Calculated properties

formula & symmetry & system & method & remark & result \\
\hline
the gas-phase ion-pair formation e⁻ + Mo(allyl)2 → Mo(allyl)⁺ + allyl⁻ + e⁻ & - & - & CCSD(T)//ωB97X-D3(BJ) & not checked against measurements; a ground state's spin is unsure & thermochemical threshold energy at 0 K 8.88 eV \\
InGaZnO4 & P2/m & Sn on Ga's site next to a vacancy of Ga, with its cations ordered, net spin 1 μB at charge -1 and 0 μB at charge -2 & HISS & one charge is never the lowest (negative U) & mass-weighted displacement ΔQ between the charge states (-1/-2) 3.68 amu^½ Å; largest displacement of an atom between the charge states (-1/-2) 0.23 Å \\
Zn(C2H5)2 on Cl-precovered Mo(110) (8.0 Cl/nm²) & - & 1.12 nm² cell & optB88-vdW//rev-vdW-DF2 & a rough estimate, and no saddle & energy to press the molecule through the layer, relative to the gas 0.16 eV \\
one zinc atom on free-standing monolayer 1H-MoTe2 with oxygen in place of one tellurium of the upper face & - & - & HSE06+rVV10 on r2SCAN+rVV10 geometries & not checked against measurements; assumes that the spin changes freely & barrier to pass through the sheet from where it lands (from above) 2.13 eV; barrier to pass through the sheet from where it lands (from below) 1.80 eV \\
hexagonal lanthanum oxide & - & gold diffusing interstitially, path: the lowest for long-range travel within one plane, charge +1 & DFT (PBEsol) & a rival form or path lies close; not checked against measurements & migration volume (positive if pressure raises the barrier) -5.4 Å³; slope of the migration barrier with tensile biaxial strain in the (001) plane 13 meV/%; slope of the migration barrier with tensile strain under uniaxial stress along [100] (minimum over orientations) -14 meV/%; slope of the migration barrier with tensile strain under uniaxial stress along [100] (maximum over orientations) 37 meV/% \\
osmium (Os) & P6_3/mmc & isolated 1.08 nm thick (0001) slab, 5 atomic layers, with 7.7 F atoms/nm² adsorbed in an ordered layer on the top face & r2SCAN meta-GGA & this method missed its lab check on elements' work functions & work function (mean of the top and bottom faces) 6.16 eV \\
dititanium nitride (Ti2N) & P4_2/mnm & anti-rutile-type structure, in shear on (010) along [001], other stresses relaxed & r2SCAN meta-GGA & - & volume change (at 18.4% shear strain) 0.7 %; volume change (at 19.2% shear strain) 0.5 %; volume change (at 21% shear strain) 0.2 % \\
SiO2(101) (α-cristobalite, 4.9 single silanols/nm²) & - & band of the Si-O stretch of OH bonded to Si (one mode per cell) at the reacting site after the step Hf-O-H* + Ti(OMe)4 → Hf-O-Ti(OMe)3* + MeOH (earlier: HfCl4 binds at O-H and loses Cl as HCl, then H2O replaces the grafted group's Cl with OH, releasing HCl (three times)), 1.6 nm² cell & r2SCAN+rVV10 & the product may have lower forms & mean length of the stretching bonds 1.615 Å; Cartesian force constant between the bond's two atoms (along the bond) 27.5 eV/Å²; share of the named motion in the band 76 % \\